First-principles data

r2SCAN+rVV10 predicts that LaVP2 (Pnma) has a magnetic moment of 0.00 μB per atom.
r2SCAN+rVV10 gives GeB$_2$Se$_5$ (P-1, triclinic) a ΔE$_f$ of -0.20 eV per atom.
the RPA on the spins' coupling (on r2SCAN+U's orbitals) predicts that V$_3$Si$_4$O$_{10}$F$_2$ (C2/m, monoclinic) has an E$_{AFM}$ − E$_{FM}$ (RPA) of -137 meV per magnetic atom.
DFT-r2SCAN predicts that Zr3Mo2Co2Si2 (R-3m) has a cell volume per atom of 16.7 Å3/atom.
r2SCAN+rVV10 gives Zr(CN2)2 (P4/nbm) a cell volume per atom of 11.4 Å3/atom.
DFT-r2SCAN predicts that NaLi3Hg2O4 (Pm) has a rigidity modulus of 15 GPa and an E of 39 GPa.
r2SCAN+rVV10 gives Ti$_5$Te$_6$ (P-3m1, trigonal) a density ρ of 6.38 g/cc, a signed distance to the hull of all other phases (positive above) of 19 meV atom⁻¹, a cohesive energy of 4.44 eV per atom and a density of states at the Fermi energy of 0.56 per eV per atom.
r2SCAN+rVV10 gives RuMn$_3$TiP$_4$ (P2$_1$/m, monoclinic) a magnetic moment of 0.39 μB per atom.
DFT-r2SCAN gives scheelite zirconium germanate a computed direct band gap of 4.73 eV.
r2SCAN+rVV10 gives Bi$_2$Ba$_5$O$_2$ (P4/mmm, tetragonal) a rigidity modulus of 17 GPa and an E of 46 GPa.
r2SCAN+rVV10 predicts that Co$_2$MoTiSi$_2$ (I-42d, tetragonal) has a cell volume per atom of 13.8 Å3/atom.
DFT-r2SCAN predicts that rock salt PaP has a magnetic moment of 0.00 μB per atom.
DFT-r2SCAN predicts that BaV3NS4 (Cm) has a maximum local magnetic moment of 1.56 Bohr magnetons, a saturation magnetisation μ_0M_s of 0.07 T and a magnitude of the spin polarization at the Fermi level of 1 %.
r2SCAN+rVV10 gives VOI (Pmmn) a ΔE$_f$ of -1.73 eV per atom.
DFT-r2SCAN predicts that the (312) surface of Fe4Ir (I4/m) has an electron work function of 4.26 eV.
DFT-HSE06 predicts that B$_6$S (R-3m, rhombohedral) has a computed energy gap of 2.07 eV.
DFT-r2SCAN predicts that the (031) surface of CrFe2P3 (Pnma) has a γ$_{surf}$ of 1.56 J m-2.
DFT-r2SCAN gives MnFeGe2 (C2/m) a maximum local magnetic moment of 3.11 Bohr magnetons, a saturation magnetisation μ_0M_s of 0.00 T, a magnitude of the spin polarization at the Fermi level of 0.00 % and an energetic preference for ferromagnetism over the lowest-lying alternative ordering of -19 meV per magnetic atom.
r2SCAN+rVV10 gives CuHfTaTe5 (C2/m) a cell volume per atom of 28.5 Å3/atom.
DFT-r2SCAN gives the (11-21) surface of Fe$_6$Si$_2$B (P-62m, hexagonal) a γ$_{surf}$ of 2.21 J m-2.
DFT-r2SCAN predicts that ordered Ta$_{0.5}$Nb$_{0.5}$Os$_4$ (P4/m, tetragonal) has a ΔE$_f$ of -0.02 eV per atom.
DFT-r2SCAN predicts that ZrMg$_2$O$_4$ (P2/c, monoclinic) has a density ρ of 4.08 g/cc, a signed distance to the hull of all other phases (positive above) of 142 meV atom⁻¹ and a cohesive energy of 6.09 eV per atom.
DFT-r2SCAN gives TaMnAl (Cmcm) a ΔE$_f$ of -0.32 eV per atom.
DFT-r2SCAN gives W2FePd (Pmm2) a magnetic moment of 0.00 μB per atom.